First-principles data

Compound, Case, Method, Remark, Result
a-InGaZnO4 at a low density of 5.24 g/cm³, "O atom (bonded to 1 In, 1 Ga and 1 Zn at 1.87 to 2.04 Å), defect-free, quenched sample 8", HSE06 on r2SCAN geometries, such values missed their lab check; a learned potential made the glass, oxygen-17 quadrupolar coupling C_Q 5.21 MHz
"indium zinc oxide (amorphous, 5 In per 1 Zn)", "O atom (bonded to 2 In and 2 Zn; 3.21 Å from the defect) at interstitial H (charge -1; as a hydroxyl; nearest metals Zn at 2.5 Å, In at 2.6 Å, In at 2.8 Å, In at 2.9 Å and In at 2.9 Å)", DFT (r2SCAN), "such values missed their lab check; a learned potential made the glass; it may ionize in a larger cell; metals trap two of the electrons, and in HSE06 such forms are almost never as stable as charge +1; includes a lasting rearrangement of the glass", oxygen-17 quadrupolar coupling C_Q 2.24 MHz; quadrupolar asymmetry parameter ηQ 0.64
"indium gallium oxide (amorphous, 1 In per 5 Ga)", "O atom (bonded to 3 Ga; to 1 In and 2 Ga without the defect; 2.67 Å from the defect) at an O vacancy holding one H (charge -1; as H on metal; the missing O was bonded to 3 Ga; nearest metals Ga at 1.8 Å, Ga at 1.9 Å, Ga at 2.2 Å, Ga at 3.3 Å and Ga at 3.9 Å)", LAK on r2SCAN geometries, "such values missed their lab check; a learned potential made the glass; metals trap two of the electrons, and in HSE06 such forms are almost never as stable as charge +1", oxygen-17 quadrupolar coupling C_Q 5.06 MHz
amorphous In-Ga-Zn oxide (In:Ga:Zn = 1:4:1), "O atom (bonded to 1 In and 2 Ga; 3.10 Å from the defect) at an O vacancy (charge 0; the missing O was bonded to 3 Ga; nearest metals Ga at 1.6 Å, Ga at 1.7 Å, Ga at 2.4 Å, Ga at 2.8 Å and Ga at 3.2 Å)", LAK on r2SCAN geometries, such values missed their lab check; a learned potential made the glass, oxygen-17 quadrupolar coupling C_Q 5.04 MHz
amorphous phase of In-Ga-Zn-O with 2:3:1 cation stoichiometry, "O atom (bonded to 2 In and 1 Ga; 2.83 Å from the defect) at an O vacancy holding one H (charge -1; as H on metal; the missing O was bonded to 1 In, 2 Ga and 1 Zn; nearest metals Zn at 1.5 Å, Ga at 1.8 Å, Ga at 2.1 Å, Zn at 2.6 Å and In at 3.6 Å)", HSE06 on r2SCAN geometries, "such values missed their lab check; a learned potential made the glass; metals trap two of the electrons, and in HSE06 such forms are almost never as stable as charge +1", oxygen-17 quadrupolar coupling C_Q 5.87 MHz
amorphous phase of In-Ga-Zn-O with 3:1:2 cation stoichiometry, "O atom (bonded to 2 In, 1 Ga and 1 Zn at 1.92 to 2.37 Å), defect-free, quenched sample 5", r2SCAN with semicore states, such values missed their lab check; a learned potential made the glass, oxygen-17 quadrupolar coupling C_Q 2.33 MHz
amorphous phase of In-Ga-Zn-O with 1:2:1 cation stoichiometry, "O atom (bonded to 1 In, 1 Ga and 1 Zn; 3.32 Å from the defect) at interstitial H (charge +1; as a hydroxyl; nearest metals Ga at 2.3 Å, Zn at 2.4 Å, Ga at 2.5 Å, Zn at 2.7 Å and Ga at 2.9 Å)", DFT (r2SCAN), such values missed their lab check; a learned potential made the glass, oxygen-17 quadrupolar coupling C_Q 4.61 MHz; quadrupolar asymmetry parameter ηQ 0.77
amorphous In-Zn oxide (In:Zn = 2:1), "O atom (bonded to 2 In and 2 Zn; 3.00 Å from the defect) at interstitial H (charge +1; as a hydroxyl; nearest metals Zn at 2.4 Å, Zn at 2.5 Å, In at 2.6 Å, In at 2.7 Å and In at 2.9 Å)", DFT (r2SCAN), "such values missed their lab check; a learned potential made the glass; the sign means little, as η is near 1", oxygen-17 quadrupolar coupling C_Q -0.94 MHz; quadrupolar asymmetry parameter ηQ 0.92
amorphous phase of In-Ga-Zn-O with 2:1:2 cation stoichiometry, "O atom (bonded to 3 In and 1 Ga; 3.79 Å from the defect) at interstitial H (charge -1; as a hydroxyl; nearest metals Ga at 2.3 Å, In at 2.4 Å, Zn at 2.7 Å, In at 2.7 Å and Zn at 2.8 Å)", LAK on r2SCAN geometries, "such values missed their lab check; a learned potential made the glass; it may ionize in a larger cell; metals trap two of the electrons, and in HSE06 such forms are almost never as stable as charge +1", oxygen-17 quadrupolar coupling C_Q 2.28 MHz
amorphous phase of In-Ga-Zn-O with 1:3:2 cation stoichiometry, "O atom (bonded to 2 Ga and 2 Zn; 2.48 Å from the defect) (the lower in coupling of 2 such) at an O vacancy holding two H (charge 0; as two H on metals; the missing O was bonded to 1 Ga and 3 Zn; nearest metals Ga at 1.8 Å, Zn at 2.0 Å, Zn at 2.2 Å, Zn at 2.2 Å and Ga at 3.0 Å)", HSE06 on r2SCAN geometries, such values missed their lab check; a learned potential made the glass, oxygen-17 quadrupolar coupling C_Q -3.88 MHz
amorphous phase of In-Ga-Zn-O with 1:1:4 cation stoichiometry, "O atom (bonded to 2 In and 2 Zn; 2.76 Å from the defect) at interstitial H (charge +1; as a hydroxyl; nearest metals Ga at 2.5 Å, Zn at 2.5 Å, Zn at 2.6 Å, Zn at 2.7 Å and In at 2.8 Å)", HSE06 on r2SCAN geometries, "such values missed their lab check; a learned potential made the glass; the sign means little, as η is near 1", oxygen-17 quadrupolar coupling C_Q -3.06 MHz
amorphous phase of In-Ga-Zn-O with 2:2:1 cation stoichiometry, "O atom (bonded to 3 In; 3.70 Å from the defect) at interstitial H (charge +1; as a hydroxyl; nearest metals In at 2.3 Å, In at 2.6 Å, In at 2.7 Å, In at 2.7 Å and Ga at 3.0 Å)", HSE06 on r2SCAN geometries, such values missed their lab check; a learned potential made the glass; includes a lasting rearrangement of the glass, oxygen-17 quadrupolar coupling C_Q 5.13 MHz
amorphous phase of In-Ga-Zn-O with 4:1:1 cation stoichiometry, "O atom (bonded to 3 In at 2.06 to 2.13 Å), defect-free, quenched sample 1", DFT (r2SCAN), such values missed their lab check; a learned potential made the glass, oxygen-17 quadrupolar coupling C_Q 4.07 MHz; quadrupolar asymmetry parameter ηQ 0.18
amorphous phase of In-Ga-Zn-O with 3:2:1 cation stoichiometry, "O atom (bonded to 3 In and 1 Zn; 3.95 Å from the defect) at an O vacancy holding one H (charge +1; as H on metal; the missing O was bonded to 3 In and 1 Ga; nearest metals Ga at 2.1 Å, In at 2.2 Å, In at 2.3 Å, In at 2.6 Å and Zn at 3.6 Å)", HSE06 on r2SCAN geometries, such values missed their lab check; a learned potential made the glass, oxygen-17 quadrupolar coupling C_Q 3.58 MHz
amorphous phase of In-Ga-Zn-O with 4:2:3 cation stoichiometry, "O atom (bonded to 3 In and 1 Zn at 2.06 to 2.20 Å), defect-free, quenched sample 5", DFT (r2SCAN), such values missed their lab check; a learned potential made the glass, oxygen-17 quadrupolar coupling C_Q -1.05 MHz; quadrupolar asymmetry parameter ηQ 0.35
"indium zinc oxide (amorphous, 1 In per 2 Zn)", "O atom (bonded to 1 In and 2 Zn; 2.89 Å from the defect) at interstitial H (charge -1; as H on metal; nearest metals Zn at 1.7 Å, Zn at 1.8 Å, In at 2.1 Å, Zn at 3.1 Å and Zn at 3.7 Å)", DFT (r2SCAN), such values missed their lab check; a learned potential made the glass; usually not the lowest form at this charge, oxygen-17 quadrupolar coupling C_Q 2.56 MHz; quadrupolar asymmetry parameter ηQ 0.64